rhombohedral Ag3Ga3Mg (#166)
functional: DFT (r2SCAN)
formation enthalpy: 0.0 eV atom⁻¹

monoclinic Ir5SrZn7 (#5), Au substituting for Zn (next to 5 Ir, 1 Sr and 4 Zn), on 1 of 14 sublattice sites
functional: PET-MAD-S 1.6 (machine-learned potential)
ΔE_sub: 0.5 eV

monoclinic CdRb2S4Zn2 (#12), neutral Cd-on-Zn antisite, 36 atoms per supercell
functional: DFT (r2SCAN)
avg. 1NN radial relaxation around the defect (+ outward, − inward): 0.161 angstrom
largest host-atom relaxation distance: 0.221 angstrom

cubic As7Re3 (#229), Sb substituting for As (next to 1 As and 3 Re), on 1 of 28 sublattice sites
functional: DFT (r2SCAN)
ΔE_sub: 0.5 eV

tetragonal AsGeNb (100) (#129), d_slab = 7.1 Å
functional: PET-OMat-S (machine-learned potential)
surface formation energy: 1.5 J/m²

orthorhombic TaTiW4 (#65)
functional: hybrid DFT (HSE06)
DOS near EF (about ±0.2 eV): 0.560 states/eV per atom

tetragonal Co4Ge6Hf (001) (#121), d_slab = 4.3 Å
functional: DFT (PBEsol)
surface formation energy: 1.7 J/m²

CePdP (P63/mmc), B substituting for P, 1 in 8
functional: DFT (r2SCAN)
DOS near EF (about ±0.4 eV): 0.769 states/eV per atom
spin polarisation near the Fermi level: 60.75 %
total spin moment per cell: 6.591 Bohr magnetons
largest local magnetic moment (spin contribution): 0.878 Bohr magnetons

monoclinic Se10Sn3Ti2 (#12)
functional: r2SCAN+D3(BJ)
V/N: 25 Å3/atom

CrSeI (Pmmn), sheet, 3 layers
functional: r2SCAN+rVV10
remark: doubtful
computed energy gap: 0.4 eV

triclinic AlGa5MgN2P5 (#1), well-separated dopants
functional: hybrid DFT (HSE06)
computed maximum gap around the Fermi energy: 1.262 eV
computed gap between the highest occupied and lowest unoccupied levels: 0.000 eV

NbIrNi4 (F-43m), neutral Ir-on-Nb antisite, 24-atom cell, from the pure elements
functional: MACE-MPA-0 (machine-learned potential)
defect formation enthalpy ΔHf: 2.5 eV

monoclinic AsLiSSe (010) (#8), d_slab = 13.2 Å
functional: DFT (r2SCAN)
computed Eg^dir: 1.008 eV

L12 FeNi3 (#221)
functional: hybrid DFT (HSE06)
DOS near EF (about ±0.4 eV): 0.257 states/eV per atom
spin polarisation near the Fermi level: -16.26 %
largest local magnetic moment (spin contribution): 3.529 Bohr magnetons
experiment: ordered moment 2.97 μB (Cu3Au type, for Fe, ordered, neutron diffraction)

LaRu2Ga3 (P6/mmm), neutral Ru vacancy, 36-atom cell
functional: DFT (r2SCAN)
DOS near EF (about ±0.4 eV): 0.756 states/eV per atom

GeSbTe3, P substituting for Sb in a sheet, on 1 of 8 sublattice sites
functional: DFT (PBEsol)
DOS near EF (about ±0.4 eV): 0.454 states/eV per atom